r2SCAN+rVV10 run on MnSO4 (Cmcm), spins ferromagnetic (remark: doubtful: it includes the strain energy of another functional's geometry) finished: formation energy = -1.84 eV per atom [expt.: MnSO4 (Cmcm): formation enthalpy = -1065.3 kJ/mol (298 K)]